Computed values

| compound | symmetry | case | functional | Bader charge of Li (at the transition state) [e] | magnetic moment of Li (at the transition state) [μB] | relaxation volume (at the transition state) [Å³] | shortest Li-Ni distance (at the transition state) [Å] | shortest Li-Si distance (at the transition state) [Å] |
|---|---|---|---|---|---|---|---|---|
| nickel monosilicide | Pnma | lithium diffusion via vacancies, on Si's site, paired with a vacancy of Si, axes b < a < c | r²SCAN | 0.84 | 0.0 | -5.5 | 2.35 | 2.64 |